Calculated properties

When CuGe2O5 in P-1 (on the lattice of CdGe2O5) is calculated with r2SCAN meta-GGA, the maximum local spin moment is 0.689 μ_B.
When InPtCu7 in Imm2 is calculated with BLYP (remark: doubtful: it includes the strain energy of another functional's geometry), the ΔE_f is 0.02 eV/atom.
When AlPt2Mn in Cmmm (+2% biaxial strain in the (010) plane) is calculated with DFT (PBEsol) (remark: not the ground state), the unit-cell parameter a is 5.733 Å, the lattice constant b is 6.944 Å, the c lattice constant is 2.900 Å, the calculated density is 13.58 g cm⁻³, the average nearest-neighbor distance is 2.678 Å and the minimum first-shell distance around Pt is 2.678 Å.
When Mg4CdHgBe2Se8 in Pm is calculated with PET-MAD-S 1.6 (machine-learned potential), the Hill-averaged shear modulus G_H is 19.01 GPa, the Hill-averaged Young's modulus is 50.62 GPa, the ν (Hill average) is 0.331, the speed of sound (longitudinal, polycrystalline) is 4.113 km/s, the transverse sound velocity v_t of the polycrystalline aggregate is 2.066 km/s and the Debye temperature from elastic wave velocities is 236.9 K.
When Zr3Sr4O10 in I4/mmm (+3% uniaxial strain along [100]) is calculated with HSE06 hybrid DFT, the c lattice constant is 29.00 Å, the calculated density is 5.119 g cm⁻³, the average nearest-neighbor distance is 2.206 Å, the minimum first-shell distance around Zr is 2.051 Å, the d_max from Zr to its first coordination shell is 2.130 Å and the average transverse strain is -0.569 %.
We ran MACE-MPA-0+D3(BJ) (machine-learned potential) on GaCuMg2Se4 in I-4 (remark: without LO-TO splitting) and found that its highest optical phonon frequency at Γ is 285 cm-1.
We ran PBEsol+SOC on SnLi2MgSe4 in I-4 and found that its directionally averaged hole effective mass (harmonic mean) is 0.474 m0.
When TiSiO4 in I41/a (+3% uniaxial strain along [110]) is calculated with HSE06 hybrid DFT, the calculated E_g (direct) is 4.065 eV.
We ran DFT (PBEsol) on coesite (SiO2) (+0.8% biaxial strain in the (010) plane) and found that its calculated energy gap is 5.49 eV. When unstrained SiO2 (amorphous, fused silica) is measured, the band gap is 9.0 eV (298 K).
When GeSi4C5 in P3m1 is calculated with DFT-LDA, the calculated E_g (direct) is 2.959 eV.
When La3LuSc2O9 in P3m1 (-1% biaxial strain in the (0001) plane) is calculated with SevenNet-0 (machine-learned potential), the volume per atom is 14.0 Å^3/atom.
We ran vdW-DF2 on GeC in P63/mmc (-1.2% uniaxial strain along [0001]) (remark: without LO-TO splitting) and found that its highest optical phonon frequency at Γ is 778 cm-1.